Computed values

1. tetragonal BeCd₄Se₅ in I4̄, under 2 GPa: DFT (r2SCAN) static dielectric constant κ 10
2. SrZn2F6 in P-31m: DFT (r2SCAN) static dielectric constant κ 7
3. Ba4Si2SeS7 in P1: DFT-PBEsol static dielectric constant κ 14
4. tetragonal RbCaH₂F in P4/mmm, -0.8% strain applied along the [100] axis: N12 static dielectric constant κ 12